Computed values

formula, space group, case, method, result, experiment
CsI3 (cesium triiodide), Pnma, -, PBEsol, formation energy -1.08 eV/atom, formation enthalpy -361 kJ/mol (orthorhombic)
Sc4In3N7, C2/m, "C substituting for N (site 3 of 4), 1 in 14", SevenNet-0 (machine-learned potential), substitution energy 2.21 eV, -
NbWS3Se, P3m1, "neutral O interstitial, 24-atom cell", PBE, density of states within about 0.4 eV of the Fermi level 0.224 states/eV per atom, -
FeScHf5Sb2, Amm2, -, SCAN, theoretical band gap 0.00 eV, -
In3NPAs(11-20) surface, P3m1, film thickness 8.0 Å, PBEsol, surface energy 0.43 J/m2, -
Ge2SnSiO8, P-1, -, MACE-MPA-0 (machine-learned potential), shear modulus (Hill average) 128.8 GPa; Young's modulus (Hill average) 321.5 GPa; highest zone-centre vibration of the computed cell 800.7 cm⁻¹; energy of mixing from GeSiO4 and GeSnO4 in the P21/c structure 38.41 meV/atom, -
CuMgAs, P4/nmm, "Ni_Cu, 1/8 substitution", SevenNet-0 (machine-learned potential), substitution energy -0.43 eV, -
In2NP(11-20) surface, P3m1, film thickness 5.7 Å, PBE, ionization energy 5.03 eV, -